Simulation summary

compound & symmetry & system & method & remark & heat of formation [eV per atom] \\
\hline
LaYCd6 & P4/nmm & 2 + 2 superlattice & PBEsol & - & -0.32 \\
Al$_{2}$GaInSb$_{2}$As$_{2}$ & P2, #3 & superlattice, 1/1 stacking & OFR2 & doubtful: it includes the strain energy of another functional's geometry & 0.00 \\
GaAlHgAgO$_{4}$ & P3m1, #156 & superlattice, 1/1 stacking & PBEsol & - & -1.63 \\
SnPt$_{2}$SrSi & P4/nmm, #129 & - & PBEsol & - & -0.88 \\
Bi$_{2}$Ga$_{2}$SeS & Cm, #8 & superlattice, 1/1 stacking & rSCAN & doubtful: it includes the strain energy of another functional's geometry & -0.40 \\
SnTi$_{3}$ & Pmmn, #59 & - & PBEsol & - & -0.34 \\
NiIrCr & P2$_{1}$/m, #11 & - & MACE-MPA-0 (machine-learned potential) & - & -0.12 \\
GaInAu$_{2}$Hf$_{2}$ & R3m, #160 & superlattice, 2/2 stacking & PBEsol & - & -0.48 \\
TiZrNb$_{2}$Si$_{4}$ & Pm, #6 & - & PBEsol & - & -0.78 \\
Ca2MgH6 & P-3m1 & - & PET-OMat-S (machine-learned potential) & - & -0.42 \\
BiCuBa & P6$_{3}$/mmc, #194 & - & HSE06 & doubtful: it includes the strain energy of another functional's geometry & -0.73 \\
Cr2B3 & Cmcm & - & PBEsol & - & -0.48 \\
ordered MoSi$_{0.5}$Ge$_{1.5}$ & Amm2, #38 & - & PBEsol & - & -0.31 \\
RhRuMoW & P4mm, #99 & superlattice, 3/3 stacking & LDA & doubtful: it includes the strain energy of another functional's geometry & -0.06 \\
Ir3PtCoNi & Pc & 2 + 2 superlattice & HSE06 & doubtful: it includes the strain energy of another functional's geometry & -0.03 \\
Sc$_{4}$SbAsS$_{2}$ & R-3m, #166 & superlattice, 1/1 stacking & r²SCAN & - & -1.74 \\
ZnNi$_{4}$Ta & F-43m, #216 & - & LDA & - & -0.27 \\
RuFeTa$_{6}$ & Amm2, #38 & superlattice, 1/1 stacking & r²SCAN & - & -0.07 \\
Nb2Cd3Ir3 & R-3m & 1 + 1 superlattice & LAK & doubtful: it includes the strain energy of another functional's geometry & 0.09 \\
CdPt$_{2}$Ca$_{2}$ & Immm, #71 & - & PBEsol & - & -0.78 \\
Mg2TiVIr2Zn2 & P-4m2 & 1 + 1 superlattice & PBEsol & - & -0.34 \\
Cu$_{4}$AuAg & Amm2, #38 & superlattice, 1/1 stacking & MACE-MPA-0 (machine-learned potential) & - & 0.02 \\
YSrO$_{2}$I & I4mm, #107 & - & PBEsol & - & -2.90 \\
Zr3Ta3Ir2 & R32 & - & vdW-DF-cx & doubtful: it includes the strain energy of another functional's geometry & -0.42 \\
AgAlS2 & P3m1 & - & LDA & doubtful: it includes the strain energy of another functional's geometry & -0.83 \\
Ir2Co3Ni3 & Pmn21 & 2 + 2 superlattice & SevenNet-0 (machine-learned potential) & - & 0.05 \\
Cu$_{2}$AuNiPt$_{2}$Fe$_{2}$ & P-4m2, #115 & superlattice, 2/2 stacking & LDA & - & -0.04 \\
Mg4Ta2Pd3Pt3 & Pmma & 2 + 2 superlattice & TM & doubtful: it includes the strain energy of another functional's geometry & -0.60 \\
TiHfC & R3m, #160 & superlattice, 1/1 stacking & PBEsol & - & -0.71 \\
Ir$_{2}$TaYSb$_{2}$ & Pmn2$_{1}$, #31 & - & PET-MAD-S 1.6 (machine-learned potential) & - & -0.84 \\
IrCoVSi$_{3}$ & R3m, #160 & superlattice, 1/1 stacking & RPA@r²SCAN & - & -0.35 \\
Hf2SiGeO8 & I-4m2 & 1 + 1 superlattice & MACE-MPA-0 (machine-learned potential) & - & -3.06 \\